Calculated properties

## short-circuited TiN(111)/Al0.67Sc0.33N(0001)/TiN(111) capacitor with a wurtzite film and Ti-terminated electrodes, 8 cation planes thick, ordered alloy with zigzag chains of the rarer cation, rock-salt TiN strained to fit the film, abrupt single-domain model, with Ta in place of the metal of the electrode's first plane at its top interface, polarized toward the top interface, planes counted from the interface that the polarization points away from
r²SCAN+rVV10 results
remark: not checked against measurements; the electrode is strained by up to 5.6%
out-of-plane polar off-centering of cations relative to anions in cation plane 7: 0.52 Å
out-of-plane polar off-centering of cations relative to anions in cation plane 8: 0.57 Å

## dissociation of adsorbed CH4 into CH3* and H* on the Al/Co-terminated (110) surface of CoAl at a CH3 precoverage of 7.7 nm⁻², slab area 0.91 × 10⁻¹⁴ cm² per cell
RPBE//rev-vdW-DF2 results
remark: not checked against measurements; the program warned about an electronic state
reaction energy E_rxn, non-interacting separate adsorbates: 1.38 eV

## single Ca atom on free-standing monolayer 1H-WSe2 with a V_WSe3 vacancy complex (one W and three neighbouring Se, cut from the upper face)
RPBE on r²SCAN+rVV10 geometries results
remark: not checked against measurements; leaving the opening costs more
activation energy for passing through the sheet from above, starting from the landing site: 0.83 eV
penetration barrier from below, relative to the landing site: 0.44 eV
activation energy for penetration of the sheet from its lowest-energy site: 0.94 eV

## HfZrO4 (hafnium zirconate) (No. 7), O(i)–Ta(Hf) pair, polar orthorhombic phase, Hf and Zr in alternate (001) planes, charge -2, spin 1/2, about C1 symmetry, nucleus: Zr with 7 O at 2.03 to 2.30 Å, 3.42 Å from the atom with the most spin
HSE06 results
net unpaired spin inside the atomic Voronoi polyhedron: 0.008 electrons
net s-electron spin within the atom's projector augmented-wave sphere: 0.002 electrons
d-orbital spin population in the atom's PAW sphere: 0.006 electrons